| Formula | Space group | System | Method | Substitution energy E_sub [eV] |
|---|---|---|---|---|
| ZrAg5 | C2/m | Li-for-Ag substitution (next to 12 Ag), sublattice concentration 1/30 | PET-OMAD-S (machine-learned potential) | -0.65 |